compound, space group, method, average interband contribution to Im(ε) in the 800–2500 nm range
tetragonal YNiRu2B (yttrium nickel ruthenium boride), P4/mmm, r2SCAN, 27
tetragonal Sr2Mg4SnGe3 (strontium magnesium tin germanide), P-4m2, r2SCAN, 6.7
tetragonal intermetallic Pt6Cu2In, P4_2/mnm, r2SCAN, 73
tetragonal intermetallic Sc5Zn4Al, P4/mmm, r2SCAN, 13
orthorhombic BaPd2Ge (barium palladium germanide), Cmcm, r2SCAN, 20
tetragonal Ag4SiTe5, I4, r2SCAN+rVV10, 33
orthorhombic Y3ScTe4 (yttrium scandium telluride), Cmmm, r2SCAN+rVV10, 4.4
Ti5Ge2As2, Cmce, r2SCAN, 38